With r²SCAN with HSE06 band edges, we obtain for largely disordered AlSr/a-HfO2, interfacial oxygen 7 nm⁻² (remark: a learned potential made the glass; doubtful) a Schottky barrier to the valence band of 4.618 eV.

Calculations on Al(111) on AlN(10−10) (wurtzite structure) with r²SCAN+rVV10 with HSE06 band edges yield a Schottky barrier to the conduction band of 2.28 eV. As measured, Al on AlN has a Schottky barrier for electrons of 1.76 eV (film).

With r²SCAN+rVV10, we obtain for a cubic SrCl2(111)/SiC(110) (F-43m) stack a work of separation of 0.91 J/m^2, a minimum distance across the interface d_min of 2.25 Å and an interface dipole potential step ΔV of -0.85 eV.

With HSE06 with spin–orbit coupling, we obtain for InP0.6875As0.3125/Cd0.9375Hg0.0625S, strained to InP (110) a valence band step from Cd0.9375Hg0.0625S to InP0.6875As0.3125 of 1.061 eV, a calculated bandgap of InP0.6875As0.3125 of 1.043 eV and a calculated bandgap of Cd0.9375Hg0.0625S of 1.957 eV.

Calculations on MgCu2 on diamond(001) with r²SCAN with HSE06 band edges (remark: this method failed its lab check) yield a Schottky barrier to the conduction band of 4.26 eV and a Schottky barrier to the valence band of 1.03 eV.

Calculations on the AlN(10-10)/Ti5Ge3 interface with DFT (r2SCAN) yield an energy per unit interface area of 2.17 J/m^2.

With r²SCAN+rVV10, we obtain for a perovskite Ti3AlC(100)/hexagonal Si3N4(10-10) stack (remark: this method failed a lab check: work of separation) a work of separation of 3.13 J/m^2.

With r²SCAN+rVV10 with HSE06 band edges, we obtain for cubic K2O(111) on cubic AlP(111)A a valence band step from AlP to K2O of 1.23 eV and a conduction band step from AlP to K2O of 2.18 eV.

With r²SCAN+rVV10, we obtain for a tetragonal WSi2(001)/α-V3S(110) stack a work of separation of 3.86 J/m^2, a minimum distance across the interface d_min of 2.39 Å and a contact potential V_c of 1.08 eV.

With DFT (r2SCAN), we obtain for the AlGaAs2(001)/RhGa interface an energy per unit interface area of 0.87 J/m^2.

With r²SCAN+rVV10 with HSE06 band edges, we obtain for F-43m InAs(100) on F-43m CdSe(100), fit 3 a valence band step from CdSe to InAs of 0.54 eV.

Calculations on the diamond(100)/ZrCr2 interface with r²SCAN with HSE06 band edges (remark: this method failed its lab check) yield a Schottky barrier to the conduction band of 3.79 eV and a Schottky barrier to the valence band of 1.51 eV.

With DFT (r2SCAN), we obtain for crystalline Nb3Ru/a-HfO2, interfacial oxygen 2 nm⁻² (remark: a learned potential made the glass; this method failed its lab check) an effective work function of 4.010 eV.

Calculations on the ZnO(10-10)/RhSn interface with r²SCAN with HSE06 band edges (remark: this method failed its lab check) yield a Schottky barrier to the conduction band of 0.17 eV and a Schottky barrier to the valence band of 2.33 eV.

Calculations on a tetragonal LaOBr(001)/bcc Nb(110) stack with r²SCAN+rVV10 (remark: this method missed its lab check) yield a zero-frequency relative permittivity of the film's bulk crystal in the out-of-plane direction of 11.1 and a bulk high-frequency dielectric constant of the film material along the film normal of 4.27.

Calculations on tetragonal ZnSnAs2(100) on tetragonal CdSnP2(100), fit 2 with r²SCAN+rVV10 (remark: not checked against measurements) yield a valence band step from CdSnP2 to ZnSnAs2 of 0.41 eV and a conduction band step from CdSnP2 to ZnSnAs2 of -0.14 eV.

With r²SCAN+rVV10 with HSE06 band edges, we obtain for chalcopyrite CuInTe2(001) on tetragonal SnO(001) a valence band step from SnO to CuInTe2 of 0.16 eV and a conduction band step from SnO to CuInTe2 of 0.75 eV.

Calculations on Zn_In substitutional defect at the interface between TiN(001) and InP(001) (1.43×10¹⁴ cm⁻²) with DFT (r2SCAN) (remark: a nearly equal site gives another shift; the reference site may not be converged; an idealized interface; this method failed its lab check on Si and Ge) yield a dopant energy at the interface relative to that in bulk InP of -0.52 eV.

Calculations on monoclinic GaTe(20-1) on trigonal CaCd2Sb2(0001) with r²SCAN+rVV10 with HSE06 band edges yield a valence band step from CaCd2Sb2 to GaTe of -1.41 eV and a conduction band step from CaCd2Sb2 to GaTe of -0.34 eV.

Calculations on the Si(110)/Y3Si5 interface, with segregated Sn with r²SCAN with HSE06 band edges (remark: this method failed its lab check) yield a Schottky barrier to the conduction band of 0.41 eV and a Schottky barrier to the valence band of 0.70 eV.

Calculations on a monoclinic MgV2O6(001)/tetragonal CuInSe2(110) stack with r²SCAN+rVV10 yield a work of separation of 0.55 J/m^2, a minimum distance across the interface d_min of 2.10 Å and an interface dipole potential step ΔV of -0.15 eV.

Calculations on Cu3Au(111) on SnO(001) (litharge structure) with r²SCAN+rVV10 yield an interface spacing of 2.34 Å.

With r²SCAN+rVV10, we obtain for RuAl(110)/B-terminated VB2(0001) (aluminium diboride type) a work of separation of 4.44 J/m^2, a work of adhesion (lesser of the work of separation and twice the metal surface energy) of 4.44 J/m^2, a contact angle (CA) of 50 ° and an interface spacing of 1.79 Å.

Calculations on Te_Ge at the Al(001)/Ge(001) interface (1.55×10¹⁴ cm⁻²) with hybrid DFT (HSE06) (remark: a lone dopant may differ; an idealized interface; the same calculation in r2SCAN failed its lab check) yield a relative energy when substituting for Ge in the bulk-like region of Ge (main interface site = 0) of 1.59 eV, a ΔE (substituting for Ge in Ge atomic layer 3, relative to the main interface site) of 0.87 eV and a total energy with the impurity replacing Ge in the first atomic layer of Ge minus that with it at the main interface site of 0.00 eV.

With DFT (r2SCAN), we obtain for Zr3Mn/a-ZrO2 (remark: a learned potential made the glass) a work function of the metal surface exposed by separating the interface of 3.469 eV and an unrelaxed W_sep of 3.820 J/m^2.

With HSE06 with spin–orbit coupling, we obtain for InP/In0.875Ga0.125As0.125P0.875, strained to InP (001) a conduction band step from InP to In0.875Ga0.125As0.125P0.875 of -0.049 eV, a valence band step from In0.875Ga0.125As0.125P0.875 to InP of -0.096 eV, a calculated bandgap of InP of 1.384 eV and a calculated bandgap of In0.875Ga0.125As0.125P0.875 of 1.239 eV.

With DFT (r2SCAN), we obtain for the Si(100)/Ru2Si interface, with segregated Sn an energy per unit interface area of -0.03 J/m^2.

With r²SCAN with HSE06 band edges, we obtain for AlGa/a-ZrO2 (remark: a learned potential made the glass; doubtful) a Schottky barrier to the valence band of 4.157 eV.

Calculations on the Si(100)/NiSi interface, with segregated Mo with r²SCAN with HSE06 band edges (remark: this method failed its lab check) yield a Schottky barrier to the conduction band of 0.60 eV and a Schottky barrier to the valence band of 0.52 eV.

Calculations on a film of a-Zr0.7Zn0.3O1.7 on 4H-SiC with r²SCAN with hybrid band edges (remark: a learned potential made the glass) yield a valence-edge offset (barrier for holes) of 2.022 eV.

With r²SCAN+rVV10, we obtain for Pnma Ni2Si(001) on P63/mmc NiSb(10-11) a work of separation of 2.86 J/m^2, a minimum distance across the interface d_min of 2.15 Å and a contact potential V_c of 0.08 eV.

With r²SCAN+rVV10, we obtain for a tetragonal TaO2(100)/trigonal Se(10-10) stack (remark: this method failed a lab check: work of separation) a work of separation of 1.01 J/m^2.